First-principles data

r²SCAN gives an O atom (bonded to 3 Ga; 2.45 Å from the defect) (the higher in coupling of 2 such) at an O vacancy holding two H (charge 0; as two H on metals; the missing O was bonded to 3 Ga; nearest metals Ga at 1.9 Å, Ga at 2.2 Å, Ga at 2.6 Å, Ga at 2.7 Å and Ga at 2.9 Å) in amorphous Ga$_{2}$O$_{3}$ (remark: such values missed their lab check; a learned potential made the glass) a C_Q (e²qQ/h) of ¹⁷O of 5.92 MHz and an electric field gradient asymmetry parameter of 0.33.
LAK on r2SCAN geometries predicts that an O atom (bonded to 3 Ga; to 2 Ga and 1 Zn without the defect; 3.03 Å from the defect) at an O vacancy (charge +2; the missing O was bonded to 2 Ga and 1 Zn; nearest metals Ga at 1.9 Å, Ga at 2.2 Å, Zn at 2.5 Å, Ga at 3.4 Å and Ga at 3.5 Å) in amorphous Ga-Zn oxide (Ga:Zn = 2:1) (remark: such values missed their lab check; a learned potential made the glass) has a C_Q (e²qQ/h) of ¹⁷O of 4.77 MHz.
r2SCAN with semicore states gives an O atom (bonded to 3 Ga and 1 Zn at 1.90 to 2.12 Å) in amorphous Ga-Zn oxide (Ga:Zn = 1:1) (defect-free, quenched sample 4) (remark: such values missed their lab check; a learned potential made the glass) a C_Q (e²qQ/h) of ¹⁷O of 3.09 MHz.
r2SCAN with semicore states gives an O atom (bonded to 3 Ga at 1.84 to 1.94 Å) in amorphous InGaO_x (In/Ga = 1/1) (quenched structure 8, no defects) (remark: such values missed their lab check; a learned potential made the glass) a C_Q (e²qQ/h) of ¹⁷O of 4.71 MHz.
r²SCAN predicts that an O atom (bonded to 4 In; 3.77 Å from the defect) at interstitial H (charge -1; as a hydroxyl; nearest metals Zn at 2.4 Å, In at 2.6 Å, In at 2.7 Å, In at 3.0 Å and In at 3.3 Å) in amorphous InGaZnO_x (In/Ga/Zn molar ratio 4/1/1) (remark: such values missed their lab check; a learned potential made the glass; metals trap two of the electrons, and in HSE06 such forms are almost never as stable as charge +1; includes a lasting rearrangement of the glass) has a C_Q (e²qQ/h) of ¹⁷O of -0.93 MHz and an electric field gradient asymmetry parameter of 0.66.
r²SCAN gives an O atom (bonded to 3 Ga; 3.38 Å from the defect) at interstitial H (charge -1; as a hydroxyl; nearest metals Ga at 2.3 Å, Ga at 2.3 Å, Zn at 3.0 Å, Ga at 3.0 Å and Ga at 3.1 Å) in amorphous Ga-Zn oxide (Ga:Zn = 5:1) (remark: such values missed their lab check; a learned potential made the glass; the structure isn't a minimum in HSE06; metals trap two of the electrons) a C_Q (e²qQ/h) of ¹⁷O of 5.67 MHz and an electric field gradient asymmetry parameter of 0.63.
LAK on r2SCAN geometries predicts that an O atom (bonded to 3 In and 1 Zn; 3.72 Å from the defect) at an O vacancy with one H 2.8 Å away (charge -1; as H on metal; the missing O was bonded to 3 In; the metals nearest to the vacant site are In at 1.4 Å, Zn at 2.0 Å, Zn at 2.4 Å, In at 2.5 Å and Zn at 3.2 Å) in amorphous In-Zn oxide (In:Zn = 2:1) (remark: such values missed their lab check; a learned potential made the glass; the structure isn't a minimum in HSE06; it may ionize in a larger cell; metals trap two of the electrons, and in HSE06 such forms are almost never as stable as charge +1) has a C_Q (e²qQ/h) of ¹⁷O of -2.11 MHz.
r²SCAN predicts that an O atom (bonded to 2 In and 1 Zn; to 3 In and 1 Zn without the defect; 3.57 Å from the defect) at an O vacancy (charge 0; the missing O was bonded to 2 In and 1 Zn; nearest metals Zn at 1.3 Å, In at 2.1 Å, In at 2.2 Å, Ga at 2.9 Å and Ga at 3.0 Å) in amorphous InGaZnO_x (In/Ga/Zn molar ratio 2/1/3) (remark: such values missed their lab check; a learned potential made the glass) has a C_Q (e²qQ/h) of ¹⁷O of 4.46 MHz and an electric field gradient asymmetry parameter of 0.18.